We ran HSE06 ΔSCF on r2SCAN+rVV10 geometries on a surface Hf atom (bonded to 6 O, and to O of the adsorbate; 1.7 Å below the adsorbate-free surface's top heavy atom) beside the adsorbed product of the step O-HfCl3* + H2O → O-HfCl2(OH)* + HCl (earlier: HfCl4 binds at O-H and loses Cl as HCl) on hydroxylated monoclinic HfO2(-111), with 2.3 terminal OH and 2.3 bridging OH per nm² (coverage 0.76 per nm²) (remark: its lab check passed, but had no case like this; its calibration, in a metal, may not carry over; the product may have lower forms; less sure for a transition metal in a compound) and found that its BE(Hf 4f7/2) relative to E$_{vac}$ of the surface prior to adsorption (single-line experimental calibration) is 21.40 eV.

We ran optB88-vdW//rev-vdW-DF2 on SiCl2 adsorbed on Ni(111) (remark: the same calculation in rev-vdW-DF2 missed its lab check on binding energies) and found that its harmonic ΔG$_{ads}$ at 200 °C, 10 Pa is -1.53 eV, its harmonic ΔG$_{ads}$ at 300 °C, 10 Pa is -1.29 eV and its harmonic ΔG$_{ads}$ at 400 °C, 10 Pa is -1.04 eV.

When an isolated slab with 6 metal-atom layers built from bulk P21/c Hf$_{0.5}$Zr$_{0.5}$O$_{2}$ in the (100) orientation (interleaved Hf and Zr planes, top and bottom surfaces each with 2 HCl adsorbed per 27 Å² cell) is calculated with HSE06 on r2SCAN+rVV10 geometries (remark: not checked against measurements), the surface energy (mean of both faces, relative to the crystal and free HCl at 0 K) is -0.08 J m-2, the energy measured from the monoclinic (P21/c) bulk and a reservoir of free HCl at 0 K is -23.7 meV per cation and the reaction energy per HCl taken up by the bare film (negative if exothermic) is -1.539 eV.

We ran a mean-field microkinetic model on optB88-vdW//rev-vdW-DF2 (worse than guessing on published processes) on the Ru(Me-amd)2(CO)$_{2}$/HCOOH thermal ALD process for Ru on Ru(0001) (doses: 10 Pa for 2 s then 100 Pa for 10 s, with 5 s purges, Me-amd: N,N'-dimethylacetamidinate) (remark: this model missed its lab check; the model has no sink for the precursor's carbon, so any that stays limits growth; no sign that the precursor is stable) and found that its atomic layer deposition window, upper temperature (scanned 50–400 °C) is 400 °C.

We ran optB88-vdW//r2SCAN+rVV10 on the reaction C6H11* + H2O → C6H12O + H* at a full inhibitor layer of 3-hexyne (bound by hexyne + H* → C6H11*; 2.8 per nm²) on OH-covered Cu$_{2}$O(100) (5.6 bridging OH per nm²), a model for native Cu oxide (1.43 nm² surface unit cell) (remark: r2SCAN+rVV10 missed its lab check on layers' densities and losses; a higher saddle may lie on the way) and found that its activation barrier from the adsorbed state is 2.11 eV and its apparent barrier (transition state vs. separated reactants) is 1.58 eV.

We ran a collision-limit estimate on r2SCAN-D4//PBE0-D3(BJ) on the gas-phase reaction SeMe(NMe2) → SeMe + NMe2 (remark: not checked against measurements) and found that its log10(k∞,max/s⁻¹) at 200 °C is -0.8, its log10(k∞,max/s⁻¹) at 300 °C is 2.6 and its log10(k∞,max/s⁻¹) at 400 °C is 5.0.

We ran PBE0-D3(BJ)//ωB97X-D3(BJ) on the gas-phase ion-pair formation e⁻ + HfEt(NMe2)3 → HfEt(NMe2)2⁺ (rearranged) + NMe2⁻ + e⁻ (remark: not checked against measurements) and found that its minimum energy thermochemically required for the reaction at 0 K is 8.94 eV.

We ran r2SCAN ΔSCF on r2SCAN+rVV10 geometries on a surface Ga atom (bonded to 4 O, and to N of the adsorbate; 0.7 Å below the adsorbate-free surface's top heavy atom) beside reacted ZrCp(NMe2)3 (turned into C11H24N3Zr (with H from the slab, on Ga and O)) on amorphous InGaZnO$_{4}$ with 6.9 OH groups/nm² (surface concentration Γ = 0.86 nm⁻²) (remark: its lab check passed, but had no case like this; one small patch, and a learned potential made the glass; the surface is metastable, as it has a lower form; its calibration, in a metal, may not carry over; other products may be lower) and found that its BE(Ga 2p3/2) relative to E$_{vac}$ of the surface prior to adsorption (single-line experimental calibration) is 1122.15 eV.